Q: What does DFT (r2SCAN) give for the 193Ir Mössbauer spectrum of IrGe2 (I4/mcm)?
A: The quadrupole splitting (Ir) is -0.55 mm/s, the field gradient Vzz (Ir) is -3.57 ×10²¹ V/m² and the field gradient's asymmetry (Ir) is 0.00.

Q: What does DFT (r2SCAN) give for the 99Ru Mössbauer effect in monoclinic La8Ru2C (C2/m)?
A: The isomer shift against Ru metal (Ru) is 0.17 mm/s, the quadrupole coupling (Ru) is -0.74 mm/s, the field gradient Vzz (Ru) is -9.60 ×10²¹ V/m² and the field gradient's asymmetry (Ru) is 0.19.

Q: What does HSE06 with spin–orbit coupling give for orthorhombic Sr3GaP3 (Cmce)?
A: The undoped conductivity over relaxation time (a, 600 K) is 4.7e-06 ×10¹⁸ per Ω m s, the undoped conductivity over relaxation time (b, 600 K) is 6.5e-06 ×10¹⁸ per Ω m s and the undoped conductivity over relaxation time (c, 600 K) is 8.9e-06 ×10¹⁸ per Ω m s.

Q: What does HSE06 with spin–orbit coupling give for negative charge carriers (e⁻) in maricite-type AgMgVO4?
A: The highest power factor over relaxation time (300 K) is 6.0 ×10¹⁰ W/(m K² s) and the highest power factor over relaxation time (600 K) is 13 ×10¹⁰ W/(m K² s).